Cd1 Mg1 Se2 [No. 160] by PBEsol (remark: doubtful) -> κL along the c axis at 300 K 5.797 W/mK